{"formula": "Fm-3m KCl(110) on R-3m RbLaO2(0001), fit 3", "xc": "r²SCAN+rVV10", "ideal work of separation [J m-2]": 0.156, "minimum distance across the interface d_min [Å]": 3.25, "interface dipole [eV]": 0.248}
{"formula": "CaSO4 (001) on a GaP (110) substrate", "xc": "r²SCAN+rVV10", "ideal work of separation [J m-2]": 0.189, "minimum distance across the interface d_min [Å]": 2.82, "interface dipole [eV]": -0.0183}
{"formula": "interface between V (110) and LaScO3 (001) (orthorhombic perovskite structure)", "xc": "r²SCAN+rVV10 with HSE06 band edges", "Schottky barrier height for electrons [eV]": 1.13}
{"formula": "PtCoO2 (0001)/K2Te (111) stack", "xc": "r²SCAN+rVV10 with HSE06 band edges", "remark": "this method failed a lab check: a barrier's change between two metals on one substrate", "Schottky barrier height for electrons [eV]": -0.137, "Schottky barrier height for holes [eV]": 2.92}